Li₂SrSiO₄ in P3₁21, trigonal / HSE06 hybrid DFT / calculated energy gap: 6.47 eV
InTiF₅ in Immm, orthorhombic / r2SCAN+U / calculated energy gap: 1.69 eV